Calculated properties

At the r2SCAN ΔSCF on r2SCAN+rVV10 geometries level, a surface Co atom (bonded to 9 Co, and to N of the adsorbate; 0.2 Å above the adsorbate-free surface's top heavy atom) beside intact adsorbed 1,2,4-triazole on bare Co(0001) (coverage 1.19 per nm²) (remark: its lab check passed, but had no case like this; its calibration, in a metal, may not carry over; about the mean of a spin-split line) shows a Co 2p3/2 core-level binding energy (CLBE, Fermi-level reference, aligned to one measured peak) of 778.36 eV.